* PbHgBa (#12), +4.5% biaxial strain in the (001) plane: DFT (r2SCAN) mean atomic volume 35.7 Å3/atom
* Pb<sub>11</sub>Ni<sub>6</sub>Nd<sub>4</sub>Dy (#65): DFT-PBE formation energy from the elements -0.23 eV per atom
* PdSi<sub>2</sub> (#194): DFT-PBEsol density of states within about 0.2 eV of the Fermi energy 0.433 states/eV per atom
* iron monoboride (FeB) (#63): DFT-PBE magnetic moment per atom 0.73 μB per atom; vs experiment: FeB (FeB type, Pnma): saturation moment per atom = 0.56 μB (bulk magnetic measurements)
* VBiSe<sub>4</sub> (#8), at 1 GPa: PBE+D3(BJ) density of states within about 0.2 eV of the Fermi energy 0.538 states/eV per atom, spin polarization near E<sub>F</sub> 8.63 %, maximum atom-resolved spin moment 0.314 Bohr magnetons
* hafnium oxide (HfO<sub>2</sub>) (#137): GW (G0W0 from PBE) computed lowest direct bandgap 6.500 eV; vs experiment: HfO2 (phase not stated): smallest direct gap = 5.9 eV
* W<sub>2</sub>TeO<sub>9</sub> (#65): DFT-PBEsol formation energy from the elements -1.76 eV per atom
* MgNb2O6 (P21212): SevenNet-0+D3(BJ) (machine-learned potential) lowest Γ-point phonon frequency excluding acoustic modes (imaginary reported as negative) 50.37 1/cm